Calculated properties

Calculations on the reaction CH3CO* → CH3* + CO* on Pt(111) with rev-vdW-DF2 yield a C-C distance in the transition state (breaking bond) of 1.96 Å, a magnitude of the transition state's imaginary frequency (rigid slab) of 658 cm-1, a net Bader charge on the adsorbate in the transition state of -0.01 e and a zero-point correction to the forward barrier of -0.11 eV.
Calculations on an O atom (bonded to 1 In and 3 Zn; 2.52 Å from the defect) at an O vacancy (charge 0; the missing O was bonded to 1 In and 3 Zn; nearest metals Zn at 1.7 Å, Zn at 1.8 Å, Zn at 2.1 Å, In at 2.2 Å and Zn at 2.9 Å) in a-In-Zn-O (cation ratio In:Zn = 1:5) with HSE06 on r²SCAN geometries (remark: such values missed their lab check; a learned potential made the glass; it may ionize in a larger cell) yield a quadrupole coupling C_Q of ¹⁷O of 2.53 MHz.
Calculations on an In atom (bonded to 6 O at 2.12 to 2.34 Å) in amorphous InGaZnO_x (In/Ga/Zn molar ratio 2/2/1) (sample 6, generated by quenching, no defect introduced) with LAK on r²SCAN geometries (remark: such values missed their lab check, which had only other elements; a learned potential made the glass) yield a quadrupole coupling C_Q of ¹¹⁵In of -136 MHz.
With RPBE + a wind-force scattering model, we obtain for the exchange of a host Al atom with a neighboring Al vacancy in Al₂Ti (Cmmm, no. 65) (Al(2b) → Al(2d) hop, 2.8 Å, fractional jump vector (0.5, 0, 0.5), a < b) (remark: the same calculation in r2SCAN missed its lab check; the scattering model may not suit this case; its sign is often wrong in transition metals) an electron-wind coefficient K, the wind's effective charge times the resistivity (negative if pushed along the electron flow) (current along the jump) of -108 μΩ cm.